First-principles data

According to DFT (r2SCAN), Sr$_5$Zn$_4$Al [P4/mmm] has a principal component of the electric field gradient at the aluminum site of -1.08 ×10²¹ V/m², an Al quadrupolar asymmetry parameter η$_Q$ of 0.00, an absolute value of eQV_zz/h at the aluminum nucleus of 3.83 MHz and a highest zero-field quadrupole resonance frequency of the Al nuclei of 1.15 MHz.
According to hybrid DFT (HSE06), BiCoSe [Pmn2$_1$] has a calculated bandgap energy of 0.00 eV.
According to DFT (r2SCAN), TmPdAs [Pnma] has a K$_0$ of 121 GPa.
According to hybrid DFT (HSE06), Sr$_3$CrNb$_2$O$_9$ [P-3m1] has a max abs(m) in Cr atomic spheres of 2.32 Bohr magnetons and a max abs(m) in Nb atomic spheres of 0.20 Bohr magnetons.